Computed values

Formula	Space group	Case	Method	Result
SrPbTi₂O₆	P4/mmm	-	PET-MAD-S 1.6 (machine-learned potential)	lowest ω_opt(Γ) (< 0 if imaginary) -139.0 1/cm
RuWO₅	Amm2	-	CHGNet 0.3.0 (machine-learned potential)	lowest ω_opt(Γ) (< 0 if imaginary) 69.83 1/cm
Sn2GeSe6	P-31m	-1.2% biaxial strain in the (0001) plane	MACE-MPA-0+D3(BJ) (machine-learned potential)	lowest ω_opt(Γ) (< 0 if imaginary) 37.12 1/cm
H2InTiO4	Pm	-	MACE-MPA-0 (machine-learned potential)	lowest ω_opt(Γ) (< 0 if imaginary) 134.2 1/cm
HfZrS₂Se₂	P-3m1	(0001) biaxial strain, ε = +1%	PET-OMAD-S+D3(BJ) (machine-learned potential)	lowest ω_opt(Γ) (< 0 if imaginary) 34.72 1/cm
ordered W₀.₅Mo₀.₅O₃	P42₁2	-	PET-MAD-S 1.6 (machine-learned potential)	lowest ω_opt(Γ) (< 0 if imaginary) -221.7 1/cm
ordered HgSe₀.₅Te₀.₅	P3m1	under uniaxial strain of +1% in the [11-20] direction	SevenNet-0 (machine-learned potential)	lowest ω_opt(Γ) (< 0 if imaginary) 17.29 1/cm
TiMoSi2	Pmc21	-	PET-MAD-S 1.6 (machine-learned potential)	lowest ω_opt(Γ) (< 0 if imaginary) 147.4 1/cm
CoAgZn₂	P4/mmm	(001) biaxial strain, ε = +0.5%	GGA-PBE	lowest ω_opt(Γ) (< 0 if imaginary) 92.41 1/cm
ZnHgSeTe	P3m1	-	SevenNet-0 (machine-learned potential)	lowest ω_opt(Γ) (< 0 if imaginary) 32.55 1/cm
TiSi₂O₆	C2	-	GGA-PBE	lowest ω_opt(Γ) (< 0 if imaginary) 71.61 1/cm
α-GeTe	R3m	-	GGA-PBEsol	lowest ω_opt(Γ) (< 0 if imaginary) 74.06 1/cm
CsGaF₄	I-4m2	-	GGA-PBE	lowest ω_opt(Γ) (< 0 if imaginary) -28.52 1/cm; mean high-frequency relative permittivity 1.985; static refractive index n(0) averaged over directions 1.409; signed birefringence (nε − nω) -0.004
α-MoTe₂	-	-	rev-vdW-DF2	lowest ω_opt(Γ) (< 0 if imaginary) 24.62 1/cm
LiLaZrTiO₆	P2/m	-	MACE-MPA-0 (machine-learned potential)	lowest ω_opt(Γ) (< 0 if imaginary) -257.3 1/cm
zinc blende InP	-	(001) biaxial strain, ε = -3%	GGA-PBEsol	lowest ω_opt(Γ) (< 0 if imaginary) 305.2 1/cm
MgNiSc4O8	F-43m	-	PET-OMat-S (machine-learned potential)	lowest ω_opt(Γ) (< 0 if imaginary) 116.7 1/cm
Nb₄ZrC₂N₃	P-6m2	-	PET-OMat-S (machine-learned potential)	lowest ω_opt(Γ) (< 0 if imaginary) 79.50 1/cm
wurtzite InSb	-	-	GGA-PBE	lowest ω_opt(Γ) (< 0 if imaginary) 25.17 1/cm
Hf2GeNbO8	Pmm2	-	PET-OMat-S (machine-learned potential)	lowest ω_opt(Γ) (< 0 if imaginary) -96.40 1/cm
Mg₄GeSiO₈	P3m1	-	rigid-ion Morse (force field)	lowest ω_opt(Γ) (< 0 if imaginary) 86.52 1/cm
HfTaN₂	P-6m2	P = 2 GPa	SevenNet-0 (machine-learned potential)	lowest ω_opt(Γ) (< 0 if imaginary) 99.54 1/cm
RuIr₂TaO₈	Cmm2	-	CHGNet 0.3.0 (machine-learned potential)	lowest ω_opt(Γ) (< 0 if imaginary) 35.18 1/cm
Sc2InN3	I4/mmm	-2.25% uniaxial strain along [001], other dimensions held	GGA-PBE	lowest ω_opt(Γ) (< 0 if imaginary) 132.1 1/cm
In₂AlAs₂Sb	Imm2	-	PET-OMat-S (machine-learned potential)	lowest ω_opt(Γ) (< 0 if imaginary) 47.30 1/cm
ordered GaP₀.₅As₀.₅	Pm	-	r²SCAN	lowest ω_opt(Γ) (< 0 if imaginary) 63.34 1/cm
Zn₄ZrN₂As₂	P4/mmm	-	GGA-PBEsol	lowest ω_opt(Γ) (< 0 if imaginary) -43.24 1/cm
rhombohedral Sb	R-3m	+1% biaxial strain in the (0001) plane	SevenNet-0 (machine-learned potential)	lowest ω_opt(Γ) (< 0 if imaginary) 92.89 1/cm
YIn₃Ga₂N₆	P3m1	-	MACE-MPA-0 (machine-learned potential)	lowest ω_opt(Γ) (< 0 if imaginary) -170.9 1/cm
YSc3GaN5	R3m	on the lattice of YSc3InN5	r²SCAN	lowest ω_opt(Γ) (< 0 if imaginary) 51.51 1/cm
Fe₂Co₅Pd₃	P3m1	-	SevenNet-0 (machine-learned potential)	lowest ω_opt(Γ) (< 0 if imaginary) -38.96 1/cm
RhPd2Ni	Pmm2	-	PET-OMat-S (machine-learned potential)	lowest ω_opt(Γ) (< 0 if imaginary) 98.82 1/cm